DFT results

formula & symmetry & system & theory & remark & result \\
\hline
GaAs & F-43m & Zn on Ga's site at the intrinsic stacking fault on (111), charge -1, relative to its site in the bulk on the polar fault's lower-energy side & r2SCAN (VASP) & not checked against measurements; uncertain by about 0.005 eV from the potential step across the fault & site energy at 0.4 Å from the fault center toward the cation face (hexagonal stacking) 0.014 eV; relative energy of the site in a hexagonally stacked layer 2.9 Å from the fault centre towards the anion-terminated face 0.002 eV; relative energy of the site with local cubic stacking 3.7 Å from the fault midplane on the cation-face side 0.014 eV; relative energy of the site with local cubic stacking 10.2 Å from the fault midplane on the cation-face side 0.002 eV \\
hexagonal SiC & P6$_{3}$mc & Cu_i at the (0001) double Shockley stacking fault (2SSF) of type (6,2), 4H polytype, Zhdanov notation read toward the Si face, charge state +1, relative to its most stable bulk site on the lower-energy side of the polar fault & r2SCAN (VASP) & not checked against measurements; uncertain by about 0.01 eV from the potential step across the fault & E$_{site}$ (0.3 Å from the fault midplane toward the anion face, neighbors: 4 Si + 6 C) 1.724 eV; site energy E$_{site}$ for a position adjacent to 4 C and offset 0.3 Å from the middle of the fault toward the cation-polar face 0.114 eV; relative energy of the site coordinated by 4 C, 2.2 Å from the fault centre towards the anion-terminated face 0.051 eV; E$_{site}$ (2.2 Å from the fault midplane toward the cation face, neighbors: 4 Si + 6 C) 1.791 eV; E$_{site}$ (2.8 Å from the fault midplane toward the anion face, neighbors: 4 Si + 6 C) 1.653 eV; site energy E$_{site}$ for a position adjacent to 4 C and offset 2.8 Å from the middle of the fault toward the cation-polar face 0.181 eV \\
cubic Si & Fd-3m & substitutional N on the Si site at the (111) intrinsic stacking fault, net charge +1, measured from its energy on the bulk site & PBEsol on rescaled r2SCAN geometries (VASP) & not checked against measurements & segregation energy in a hexagonally stacked layer 0.4 Å from the fault centre 0.016 eV; segregation energy in a hexagonally stacked layer 2.8 Å from the fault centre 0.044 eV; site energy at 3.6 Å from the fault center (cubic stacking) 0.000 eV \\